Relaxed structures from a DFT study of the etch step (*Si)2(*SiF)Si• + SF4(g) → (*Si)2(*SiF)SiF + SF3(g) (the dangling bond taking F from SF4) on Si(100)-(2×1), with one F on each dimer atom

They can include metastable forms, forms that only their symmetry keeps from distorting, and reference structures, such as a clean host or a free molecule. Many lattices were held, and may come from another functional. Learned potentials proposed many of the starting structures, and made any amorphous part.

A slab (11 F, 16 H, 1 S and 56 Si atoms, net moment 1 μB), relaxed in r2SCAN+rVV10 with the first 32 atoms held:
84
Lattice="10.8715 0 0 0 10.8715 0 0 0 27.5" pbc="T T F"
H 0.806 0.806 6.004
H 6.24 0.804 6
H 1.912 1.912 6.004
H 7.35 1.914 6
H 3.523 3.523 6.004
H 8.957 3.522 6
H 4.63 4.63 6.004
H 10.068 4.632 6
H 0.804 6.24 6
H 6.241 6.241 6.004
H 1.914 7.35 6
H 7.348 7.348 6.004
H 3.522 8.957 6
H 8.959 8.959 6.004
H 4.632 10.068 6
H 10.066 10.066 6.004
Si 0 0 6.927
Si 5.436 0 6.927
Si 2.718 2.718 6.927
Si 8.154 2.718 6.927
Si 0 5.436 6.927
Si 5.436 5.436 6.927
Si 2.718 8.154 6.927
Si 8.154 8.154 6.927
Si 4.077 1.359 8.286
Si 9.513 1.359 8.286
Si 1.359 4.077 8.286
Si 6.795 4.077 8.286
Si 4.077 6.795 8.286
Si 9.513 6.795 8.286
Si 1.359 9.513 8.286
Si 6.795 9.513 8.286
Si 8.128 0.023 9.641
Si 5.447 2.703 9.645
Si 10.856 2.736 9.641
Si 8.181 5.414 9.639
Si 2.698 5.452 9.643
Si 0.02 8.131 9.64
Si 5.417 8.176 9.639
Si 2.74 10.85 9.64
Si 1.363 1.357 10.925
Si 4.067 4.074 10.942
Si 6.8 6.798 10.914
Si 9.508 9.51 10.918
Si 6.786 1.363 11.067
Si 9.521 4.077 11.068
Si 1.358 6.79 11.068
Si 4.079 9.515 11.068
Si 5.437 5.448 12.241
Si 8.151 8.156 12.247
Si 10.865 10.87 12.235
Si 2.707 2.712 12.275
Si 8.149 2.724 12.447
Si 5.425 0.009 12.467
Si 0.009 5.431 12.471
Si 2.717 8.153 12.451
Si 9.564 1.303 13.7
Si 6.738 4.146 13.704
Si 4.135 6.745 13.715
Si 9.454 6.852 13.717
Si 6.849 9.461 13.717
Si 1.295 9.568 13.703
Si 4.013 1.418 13.755
Si 1.42 4.021 13.759
Si 2.19 0.492 14.925
Si 0.478 2.206 14.931
Si 4.947 3.24 14.927
Si 3.252 4.933 14.899
Si 7.648 5.944 14.915
Si 5.938 7.657 14.918
Si 10.364 8.662 14.908
Si 8.657 10.375 14.911
F 2.544 0.016 16.429
F 10.858 2.547 16.427
F 5.451 2.855 16.401
F 8.038 5.55 16.423
F 5.547 8.045 16.428
F 10.759 8.277 16.418
F 8.278 10.767 16.422
F 2.693 2.766 16.92
S 2.345 2.1 18.498
F 3.837 1.687 18.552
F 2.42 3.564 19.015
F 2.179 1.593 20.049

A slab (11 F, 16 H, 1 S and 56 Si atoms, net moment 1 μB), relaxed in r2SCAN+rVV10 with the first 32 atoms held:
84
Lattice="10.8715 0 0 0 10.8715 0 0 0 27.5" pbc="T T F"
H 0.806 0.806 6.004
H 6.24 0.804 6
H 1.912 1.912 6.004
H 7.35 1.914 6
H 3.523 3.523 6.004
H 8.957 3.522 6
H 4.63 4.63 6.004
H 10.068 4.632 6
H 0.804 6.24 6
H 6.241 6.241 6.004
H 1.914 7.35 6
H 7.348 7.348 6.004
H 3.522 8.957 6
H 8.959 8.959 6.004
H 4.632 10.068 6
H 10.066 10.066 6.004
Si 0 0 6.927
Si 5.436 0 6.927
Si 2.718 2.718 6.927
Si 8.154 2.718 6.927
Si 0 5.436 6.927
Si 5.436 5.436 6.927
Si 2.718 8.154 6.927
Si 8.154 8.154 6.927
Si 4.077 1.359 8.286
Si 9.513 1.359 8.286
Si 1.359 4.077 8.286
Si 6.795 4.077 8.286
Si 4.077 6.795 8.286
Si 9.513 6.795 8.286
Si 1.359 9.513 8.286
Si 6.795 9.513 8.286
Si 8.128 0.022 9.641
Si 5.448 2.703 9.645
Si 10.855 2.736 9.641
Si 8.18 5.414 9.639
Si 2.698 5.452 9.643
Si 0.02 8.13 9.64
Si 5.417 8.175 9.64
Si 2.741 10.85 9.639
Si 1.363 1.356 10.924
Si 4.067 4.075 10.942
Si 6.801 6.797 10.916
Si 9.508 9.509 10.918
Si 6.786 1.361 11.067
Si 9.52 4.076 11.068
Si 1.359 6.791 11.067
Si 4.08 9.515 11.068
Si 5.439 5.445 12.242
Si 8.152 8.154 12.248
Si 10.867 10.867 12.234
Si 2.706 2.713 12.273
Si 8.148 2.723 12.448
Si 5.426 0.009 12.468
Si 0.008 5.431 12.468
Si 2.718 8.153 12.452
Si 9.564 1.3 13.696
Si 6.736 4.142 13.709
Si 4.137 6.745 13.713
Si 9.456 6.85 13.719
Si 6.85 9.461 13.718
Si 1.298 9.569 13.705
Si 4.011 1.418 13.752
Si 1.418 4.022 13.756
Si 2.192 0.494 14.929
Si 0.477 2.204 14.926
Si 4.942 3.235 14.931
Si 3.251 4.932 14.894
Si 7.649 5.941 14.916
Si 5.94 7.656 14.918
Si 10.369 8.659 14.909
Si 8.661 10.37 14.907
F 2.548 0.029 16.432
F 10.846 2.551 16.422
F 5.426 2.842 16.409
F 8.035 5.551 16.426
F 5.549 8.038 16.43
F 10.764 8.282 16.421
F 8.288 10.76 16.42
F 2.651 2.803 16.94
S 2.073 2.254 18.495
F 1.676 3.734 18.755
F 3.559 2.263 18.939
F 1.643 1.901 20.038

A slab (11 F, 16 H, 1 S and 56 Si atoms, net moment 1 μB), relaxed in r2SCAN+rVV10 with the first 32 atoms held:
84
Lattice="10.8715 0 0 0 10.8715 0 0 0 27.5" pbc="T T F"
H 0.806 0.806 6.004
H 6.24 0.804 6
H 1.912 1.912 6.004
H 7.35 1.914 6
H 3.523 3.523 6.004
H 8.957 3.522 6
H 4.63 4.63 6.004
H 10.068 4.632 6
H 0.804 6.24 6
H 6.241 6.241 6.004
H 1.914 7.35 6
H 7.348 7.348 6.004
H 3.522 8.957 6
H 8.959 8.959 6.004
H 4.632 10.068 6
H 10.066 10.066 6.004
Si 0 0 6.927
Si 5.436 0 6.927
Si 2.718 2.718 6.927
Si 8.154 2.718 6.927
Si 0 5.436 6.927
Si 5.436 5.436 6.927
Si 2.718 8.154 6.927
Si 8.154 8.154 6.927
Si 4.077 1.359 8.286
Si 9.513 1.359 8.286
Si 1.359 4.077 8.286
Si 6.795 4.077 8.286
Si 4.077 6.795 8.286
Si 9.513 6.795 8.286
Si 1.359 9.513 8.286
Si 6.795 9.513 8.286
Si 8.129 0.021 9.64
Si 5.452 2.698 9.642
Si 10.856 2.737 9.642
Si 8.177 5.415 9.64
Si 2.699 5.451 9.642
Si 0.021 8.13 9.64
Si 5.415 8.179 9.64
Si 2.738 10.855 9.642
Si 1.365 1.363 10.934
Si 4.072 4.07 10.933
Si 6.797 6.798 10.917
Si 9.509 9.51 10.918
Si 6.787 1.358 11.068
Si 9.518 4.076 11.066
Si 1.36 6.79 11.066
Si 4.077 9.52 11.068
Si 5.438 5.441 12.236
Si 8.154 8.153 12.247
Si 10.867 10.869 12.238
Si 2.723 2.712 12.278
Si 8.152 2.719 12.447
Si 2.717 8.155 12.448
Si 5.427 0.009 12.473
Si 0.008 5.428 12.464
Si 9.563 1.298 13.704
Si 1.419 4.018 13.749
Si 6.738 4.138 13.7
Si 4.138 6.743 13.704
Si 9.458 6.849 13.716
Si 6.85 9.456 13.719
Si 1.299 9.569 13.703
Si 4.019 1.418 13.77
Si 2.194 0.484 14.941
Si 0.486 2.199 14.924
Si 4.955 3.241 14.943
Si 3.237 4.951 14.928
Si 7.651 5.936 14.909
Si 5.94 7.647 14.913
Si 10.371 8.656 14.91
Si 8.659 10.367 14.913
F 10.866 2.576 16.415
F 5.469 2.886 16.419
F 2.843 5.45 16.41
F 8.039 5.539 16.417
F 5.546 8.028 16.423
F 10.765 8.269 16.418
F 8.278 10.76 16.423
F 2.535 10.864 16.43
F 2.716 2.735 16.782
S 2.144 3.252 18.371
F 3.621 3.676 18.658
F 1.66 4.065 19.712

A slab (11 F, 16 H, 1 S and 56 Si atoms, net moment 1 μB), relaxed in r2SCAN+rVV10 with the first 32 atoms held:
84
Lattice="10.8715 0 0 0 10.8715 0 0 0 27.5" pbc="T T F"
H 0.806 0.806 6.004
H 6.24 0.804 6
H 1.912 1.912 6.004
H 7.35 1.914 6
H 3.523 3.523 6.004
H 8.957 3.522 6
H 4.63 4.63 6.004
H 10.068 4.632 6
H 0.804 6.24 6
H 6.241 6.241 6.004
H 1.914 7.35 6
H 7.348 7.348 6.004
H 3.522 8.957 6
H 8.959 8.959 6.004
H 4.632 10.068 6
H 10.066 10.066 6.004
Si 0 0 6.927
Si 5.436 0 6.927
Si 2.718 2.718 6.927
Si 8.154 2.718 6.927
Si 0 5.436 6.927
Si 5.436 5.436 6.927
Si 2.718 8.154 6.927
Si 8.154 8.154 6.927
Si 4.077 1.359 8.286
Si 9.513 1.359 8.286
Si 1.359 4.077 8.286
Si 6.795 4.077 8.286
Si 4.077 6.795 8.286
Si 9.513 6.795 8.286
Si 1.359 9.513 8.286
Si 6.795 9.513 8.286
Si 8.133 0.02 9.641
Si 5.455 2.698 9.642
Si 10.853 2.738 9.642
Si 8.174 5.416 9.641
Si 2.697 5.455 9.641
Si 0.019 8.134 9.641
Si 5.416 8.175 9.641
Si 2.738 10.853 9.642
Si 1.36 1.361 10.929
Si 4.075 4.076 10.928
Si 6.797 6.798 10.924
Si 9.511 9.512 10.926
Si 6.794 1.359 11.066
Si 9.514 4.078 11.066
Si 1.358 6.795 11.067
Si 4.078 9.515 11.066
Si 10.87 0.001 12.25
Si 5.437 5.438 12.246
Si 2.718 2.719 12.26
Si 8.153 8.155 12.255
Si 5.436 0 12.461
Si 8.155 2.718 12.454
Si 0 5.437 12.46
Si 2.717 8.156 12.455
Si 9.567 1.303 13.721
Si 4.023 1.415 13.729
Si 1.413 4.024 13.73
Si 6.741 4.137 13.714
Si 4.135 6.742 13.715
Si 9.456 6.853 13.725
Si 6.851 9.457 13.726
Si 1.301 9.569 13.719
Si 2.211 0.503 14.921
Si 0.502 2.212 14.923
Si 4.936 3.229 14.917
Si 3.227 4.937 14.918
Si 7.65 5.939 14.925
Si 5.938 7.65 14.926
Si 10.37 8.659 14.927
Si 8.657 10.371 14.928
F 2.579 0.119 16.434
F 0.119 2.58 16.436
F 5.325 2.871 16.432
F 2.868 5.325 16.433
F 8.037 5.543 16.429
F 5.543 8.036 16.43
F 10.763 8.269 16.43
F 8.268 10.763 16.432
S 2.727 2.68 18.428
F 3.924 1.544 18.693
F 1.605 3.88 18.73
F 1.685 1.636 18.98

A slab (11 F, 16 H, 1 S and 56 Si atoms, net moment 1 μB), relaxed in r2SCAN+rVV10 with the first 32 atoms held:
84
Lattice="10.8715 0 0 0 10.8715 0 0 0 27.5" pbc="T T F"
H 0.806 0.806 6.004
H 6.24 0.804 6
H 1.912 1.912 6.004
H 7.35 1.914 6
H 3.523 3.523 6.004
H 8.957 3.522 6
H 4.63 4.63 6.004
H 10.068 4.632 6
H 0.804 6.24 6
H 6.241 6.241 6.004
H 1.914 7.35 6
H 7.348 7.348 6.004
H 3.522 8.957 6
H 8.959 8.959 6.004
H 4.632 10.068 6
H 10.066 10.066 6.004
Si 0 0 6.927
Si 5.436 0 6.927
Si 2.718 2.718 6.927
Si 8.154 2.718 6.927
Si 0 5.436 6.927
Si 5.436 5.436 6.927
Si 2.718 8.154 6.927
Si 8.154 8.154 6.927
Si 4.077 1.359 8.286
Si 9.513 1.359 8.286
Si 1.359 4.077 8.286
Si 6.795 4.077 8.286
Si 4.077 6.795 8.286
Si 9.513 6.795 8.286
Si 1.359 9.513 8.286
Si 6.795 9.513 8.286
Si 8.135 0.018 9.646
Si 5.458 2.698 9.639
Si 10.85 2.739 9.643
Si 8.176 5.416 9.637
Si 2.696 5.457 9.642
Si 0.016 8.138 9.644
Si 5.418 8.172 9.644
Si 2.739 10.846 9.634
Si 1.354 1.343 10.914
Si 4.078 4.075 10.921
Si 6.807 6.797 10.926
Si 9.509 9.51 10.94
Si 6.796 1.361 11.068
Si 9.512 4.084 11.068
Si 1.354 6.797 11.067
Si 4.074 9.513 11.066
Si 2.718 2.7 12.225
Si 5.442 5.435 12.242
Si -0.001 0.001 12.261
Si 8.161 8.143 12.273
Si 5.434 0 12.455
Si 8.152 2.727 12.459
Si 10.863 5.449 12.465
Si 2.706 8.161 12.458
Si 9.571 1.32 13.726
Si 4.016 1.415 13.715
Si 1.412 4.004 13.674
Si 6.74 4.145 13.727
Si 4.147 6.756 13.697
Si 6.844 9.458 13.721
Si 1.295 9.569 13.74
Si 9.466 6.857 13.768
Si 3.232 4.914 14.805
Si 2.216 0.506 14.927
Si 0.516 2.228 14.923
Si 4.935 3.218 14.921
Si 7.648 5.943 14.949
Si 5.934 7.656 14.936
Si 8.642 10.39 14.916
Si 10.352 8.687 14.958
F 0.641 5.799 16.033
F 2.611 0.128 16.434
F 0.168 2.646 16.434
F 5.3 2.835 16.432
F 5.518 8.045 16.434
F 8.245 10.786 16.419
F 8.007 5.542 16.457
F 10.683 8.426 16.501
F 2.405 7.148 16.583
S 2.095 5.636 16.956
F 3.482 5.596 17.836
F 1.272 6.061 18.256

A slab (11 F, 16 H, 1 S and 56 Si atoms, net moment 1 μB), relaxed in r2SCAN+rVV10 with the first 32 atoms held:
84
Lattice="10.8715 0 0 0 10.8715 0 0 0 27.5" pbc="T T F"
H 0.806 0.806 6.004
H 6.24 0.804 6
H 1.912 1.912 6.004
H 7.35 1.914 6
H 3.523 3.523 6.004
H 8.957 3.522 6
H 4.63 4.63 6.004
H 10.068 4.632 6
H 0.804 6.24 6
H 6.241 6.241 6.004
H 1.914 7.35 6
H 7.348 7.348 6.004
H 3.522 8.957 6
H 8.959 8.959 6.004
H 4.632 10.068 6
H 10.066 10.066 6.004
Si 0 0 6.927
Si 5.436 0 6.927
Si 2.718 2.718 6.927
Si 8.154 2.718 6.927
Si 0 5.436 6.927
Si 5.436 5.436 6.927
Si 2.718 8.154 6.927
Si 8.154 8.154 6.927
Si 4.077 1.359 8.286
Si 9.513 1.359 8.286
Si 1.359 4.077 8.286
Si 6.795 4.077 8.286
Si 4.077 6.795 8.286
Si 9.513 6.795 8.286
Si 1.359 9.513 8.286
Si 6.795 9.513 8.286
Si 8.135 0.02 9.644
Si 5.453 2.699 9.642
Si 10.853 2.734 9.643
Si 8.178 5.414 9.635
Si 2.698 5.456 9.643
Si 0.019 8.135 9.641
Si 5.414 8.175 9.641
Si 2.738 10.851 9.639
Si 1.357 1.35 10.93
Si 4.075 4.077 10.93
Si 6.803 6.796 10.914
Si 9.517 9.515 10.93
Si 6.792 1.361 11.068
Si 9.51 4.075 11.065
Si 1.36 6.799 11.067
Si 4.072 9.514 11.069
Si 5.445 5.442 12.239
Si 8.153 8.155 12.245
Si 2.715 2.712 12.253
Si 0.007 10.863 12.267
Si 5.429 0.004 12.458
Si 8.151 2.718 12.459
Si 10.865 5.441 12.451
Si 2.71 8.161 12.466
Si 9.568 1.303 13.722
Si 4.008 1.41 13.733
Si 1.395 4.012 13.71
Si 6.736 4.14 13.72
Si 4.15 6.755 13.699
Si 9.45 6.853 13.719
Si 6.847 9.457 13.712
Si 1.299 9.561 13.758
Si 3.237 4.925 14.819
Si 0.494 2.215 14.939
Si 4.933 3.217 14.923
Si 7.648 5.942 14.926
Si 5.942 7.659 14.931
Si 10.348 8.653 14.94
Si 8.647 10.372 14.92
Si 2.208 0.503 14.952
F 2.545 7.474 16.248
F 0.084 2.622 16.434
F 5.314 2.856 16.435
F 8.046 5.548 16.429
F 5.586 8.078 16.434
F 8.25 10.765 16.423
F 2.605 0.135 16.458
F 10.659 8.254 16.46
S 2.389 5.912 16.929
F 3.857 6.061 17.487
F 2.28 4.428 17.644
F 1.75 6.582 18.231

A slab (11 F, 16 H, 1 S and 56 Si atoms, net moment 1 μB), relaxed in r2SCAN+rVV10 with the first 32 atoms held:
84
Lattice="10.8715 0 0 0 10.8715 0 0 0 27.5" pbc="T T F"
H 0.806 0.806 6.004
H 6.24 0.804 6
H 1.912 1.912 6.004
H 7.35 1.914 6
H 3.523 3.523 6.004
H 8.957 3.522 6
H 4.63 4.63 6.004
H 10.068 4.632 6
H 0.804 6.24 6
H 6.241 6.241 6.004
H 1.914 7.35 6
H 7.348 7.348 6.004
H 3.522 8.957 6
H 8.959 8.959 6.004
H 4.632 10.068 6
H 10.066 10.066 6.004
Si 0 0 6.927
Si 5.436 0 6.927
Si 2.718 2.718 6.927
Si 8.154 2.718 6.927
Si 0 5.436 6.927
Si 5.436 5.436 6.927
Si 2.718 8.154 6.927
Si 8.154 8.154 6.927
Si 4.077 1.359 8.286
Si 9.513 1.359 8.286
Si 1.359 4.077 8.286
Si 6.795 4.077 8.286
Si 4.077 6.795 8.286
Si 9.513 6.795 8.286
Si 1.359 9.513 8.286
Si 6.795 9.513 8.286
Si 8.134 0.02 9.644
Si 5.453 2.7 9.642
Si 10.853 2.735 9.643
Si 8.178 5.414 9.635
Si 2.698 5.456 9.643
Si 0.019 8.135 9.641
Si 5.414 8.175 9.641
Si 2.738 10.851 9.639
Si 1.357 1.349 10.929
Si 4.075 4.077 10.93
Si 6.803 6.796 10.914
Si 9.516 9.515 10.931
Si 6.791 1.361 11.068
Si 9.51 4.075 11.064
Si 1.359 6.798 11.067
Si 4.072 9.514 11.068
Si 5.444 5.443 12.24
Si 8.152 8.155 12.246
Si 2.714 2.712 12.252
Si 0.006 10.863 12.267
Si 5.429 0.003 12.458
Si 8.151 2.719 12.459
Si 10.864 5.442 12.452
Si 2.709 8.161 12.465
Si 9.567 1.304 13.721
Si 4.008 1.411 13.732
Si 1.395 4.011 13.709
Si 6.736 4.141 13.72
Si 4.149 6.755 13.7
Si 9.449 6.853 13.72
Si 6.846 9.457 13.714
Si 1.299 9.562 13.757
Si 3.237 4.924 14.819
Si 0.493 2.215 14.939
Si 4.933 3.218 14.922
Si 7.647 5.943 14.927
Si 5.939 7.659 14.933
Si 10.348 8.654 14.94
Si 8.647 10.372 14.92
Si 2.208 0.504 14.95
F 2.535 7.44 16.281
F 0.079 2.619 16.433
F 5.312 2.857 16.434
F 8.044 5.548 16.429
F 5.581 8.073 16.436
F 8.25 10.766 16.423
F 2.606 0.134 16.456
F 10.662 8.255 16.46
S 2.387 5.869 16.933
F 3.856 6.017 17.491
F 2.29 4.37 17.618
F 1.752 6.512 18.253
